Calculated properties

When wurtzite AlN alloyed with Zn and Ge at 16.7% and 16.7% of the cation sites, respectively (0 GPa, Al₃₂Zn₈Ge₈N₄₈ quasirandom supercell, single configuration) is calculated with DFT-HSE06 (remark: not checked against measurements), the a-axis length is 3.133 Å and the cell length c is 5.055 Å.

When (Ca, Hf) co-doped layered hexagonal GaN with 16.7% Ca and 16.7% Hf on the cation sites, layers held flat (0 GPa, Ga₃₂Ca₈Hf₈N₄₈ quasirandom supercell, single configuration) is calculated with DFT-PBEsol (remark: not checked against measurements), the a-axis length is 3.502 Å and the cell length c is 4.649 Å.

When Al₀.₆₇Sc₀.₃₃N:P (wurtzite, 2.08% of anion sites substituted) (0 GPa, Al₃₂Sc₁₆PN₄₇ quasirandom supercell, single configuration) is calculated with DFT (LDA) (remark: not checked against measurements), the a-axis length is 3.263 Å and the cell length c is 4.930 Å.

When wurtzite AlN with Ca on 8.33% of the cation sites and Si on 8.33% of the cation sites ((0001) film at -1% biaxial strain, one quasi-random Al40Ca4Si4N48 cell) is calculated with DFT (LDA) (remark: not checked against measurements), the a-axis length is 3.092 Å and the cell length c is 5.035 Å.

When L12 ScIr3 (Pm-3m) is calculated with DFT-PBEsol, the unit cell dimension a is 3.8963 Å.

When HfO₂ in the polar orthorhombic Pca2_1 structure with Mo replacing 12.5% of the cations and 6.25% of the cation sites left empty for charge compensation (0 GPa, Hf₂₆Mo₄O₆₄ quasirandom supercell, single configuration) is calculated with DFT-PBEsol (remark: not checked against measurements), the a-axis length is 5.257 Å, the unit-cell edge b is 4.998 Å and the cell length c is 5.050 Å.

We ran r²SCAN+rVV10 on wurtzite GaN alloyed with Zn and Hf at 16.7% and 16.7% of the cation sites, respectively ((0001) film, equibiaxial strain 0%, one SQS realization, cell contents Ga₃₂Zn₈Hf₈N₄₈) (remark: not checked against measurements) and found that its a-axis length is 3.259 Å and its cell length c is 5.213 Å.

We ran r²SCAN+rVV10 on silicon-doped rocksalt Al₀.₆₇Sc₀.₃₃N, dopant site fraction 18.8%, compensating cation-vacancy site fraction 6.25% (0 GPa, Al₂₀Sc₁₆Si₉N₄₈ quasirandom supercell, single configuration) (remark: not checked against measurements) and found that its a-axis length is 4.213 Å.

We ran DFT-r2SCAN on Rh3InPbS2 (R-3m) and found that its lattice parameter a (hexagonal setting) is 5.683 Å and its lattice parameter c (hexagonal setting) is 13.809 Å.

We ran DFT-HSE06 on polar orthorhombic HfO₂ (space group Pca2_1) with 6.25% of the cations replaced by In and 6.25% by Ta (0 GPa, Hf₂₈In₂Ta₂O₆₄ quasirandom supercell, single configuration) (remark: not checked against measurements) and found that its a-axis length is 5.249 Å, its unit-cell edge b is 5.028 Å and its cell length c is 5.062 Å.

We ran DFT-PBEsol on rock salt AlN with Er on 25% of the cation sites (stress-free, one quasi-random Al36Er12N48 cell) (remark: not checked against measurements) and found that its a-axis length is 4.302 Å.

When polar orthorhombic HfO₂ (space group Pca2_1) with 6.25% of the cations replaced by Mg and 12.5% by Ta (0 GPa, Hf₂₆Ta₄Mg₂O₆₄ quasirandom supercell, single configuration) is calculated with r²SCAN+rVV10 (remark: not checked against measurements), the a-axis length is 5.219 Å, the unit-cell edge b is 4.990 Å and the cell length c is 5.027 Å.

When anatase TiO₂ co-doped with 1 Bi substituting for Ti and 1 interstitial H per 8 formula units (lowest-energy configuration found, zero stress, space group P1, axes of the ideal anatase cell with a ≤ b) is calculated with DFT (LDA) (remark: not checked against measurements), the unit-cell dimension a is 3.714 Å, the cell parameter along the b axis is 3.717 Å, the unit-cell dimension c is 10.290 Å, the cell volume divided by the number of formula units is 35.51 Å^3 and the greatest deviation of any interaxial angle from 90° is 1.4 °.

When Sr₄Ti₃O₁₀ (Ruddlesden-Popper) ((001) film at +3% biaxial strain, space group Aea2, the ideal Ruddlesden-Popper cell's axes a ≤ b) is calculated with DFT-PBEsol (remark: not checked against measurements; the Ruddlesden-Popper cell can't hold tilts that may lower it), the unit-cell dimension a is 4.003 Å, the cell parameter along the b axis is 4.003 Å, the unit-cell dimension c is 27.394 Å, the cell volume divided by the number of formula units is 219.50 Å^3 and the average M–X–M angle between connected octahedra is 169.7 °.

When L21 ScNi₂In is calculated with DFT-r2SCAN, the unit cell dimension a is 6.2221 Å.

We ran DFT-r2SCAN on strontium-doped Hf₀.₅Zr₀.₅O₂ in the polar Pca2_1 phase, Sr on 3.12% of cation sites with compensating V_O on 1.56% of O sites ((001) film, equibiaxial strain +2%, one SQS realization, cell contents Zr₁₆Hf₁₅SrO₆₃) (remark: not checked against measurements) and found that its a-axis length is 5.383 Å, its unit-cell edge b is 5.158 Å and its cell length c is 5.047 Å.